Simulation summary

compound	symmetry	case	theory	remark	γ$_{surf}$ [J m-2]
ScP	P63/mmc	(11-20) surface, 7.4 Å film	DFT-PBE	doubtful: it includes the strain energy of another functional's geometry	1.43
Ta2NbC3	P-62m	(10-11) surface, 10.0 Å film	DFT-PBEsol	-	2.43